Calculated properties

[GGA-PBEsol] bare ruthenium (0001) substrate, band of the symmetric N-H stretch of NH2 bonded to two Ru (2 modes per cell) at the reacting site after the step N2H4 → NH2* + NH2* (N2H4 dissociates at its N-N bond), cell area 1.0 nm² (remark: not checked against measurements; the product may have lower forms): infrared intensity (per cell, field normal to the surface) = 1.3 km/mol
[r²SCAN] N on O's site near the interface of SiO2 on Si(001), depth 0.3 Å in Si (interface 2), site coordinated by 2 Si (remark: one site in one model; one charge is only metastable; includes a wider rearrangement of the stack; its depth differs with its charge; the same calculation in HSE06 missed its lab check): transition level above valence band of Si (+1/0) = -0.31 eV
[HISS] vacant O site near the junction of HfSiO4 with the (001) surface of Si, 2.7 Å into the amorphous HfSiO4 from interface 1, the upper (001) face of Si against HfSiO4, total charge +1, reaction: H in the O vacancy → the vacancy + H on a nearby anion (remark: one path at one site in one model; not checked against measurements): forward barrier = 1.91 eV
[non-spin-polarized r2SCAN+rVV10//rev-vdW-DF2] reaction AlH2(N(CH3)3)* → AlH2* + N(CH3)3* on D023-ZrAl3(110) (remark: the same calculation in rev-vdW-DF2 missed its lab check; these minima needn't be the lowest): forward barrier from the local minimum just before the transition state = 0.765 eV, reverse barrier from the local minimum just after the transition state = 0.423 eV